Simulation summary

Crystal & Space group & System & Method & Remark & Energy measured from that of the P3m1 ordering with an unlike-pair fraction of 20% [meV atom⁻¹] \\
\hline
MgCd2HgTe4 & P3m1 & P3m1 order with 30% unlike pairs & SevenNet-0 (machine-learned potential) & - & -1.444 \\
C4 Mo1 Si1 W2 & No. 156 & P3m1 order with 40% unlike pairs & DFT-LDA & doubtful: it includes the strain energy of another functional's geometry & -2.467 \\
WTiSi2C4 & P3m1 & P3m1 order with 30% unlike pairs & DFT-LDA & doubtful: it includes the strain energy of another functional's geometry & 32.00 \\
MgHg4S5 & P63mc & - & DFT (r2SCAN) & - & 0.329 \\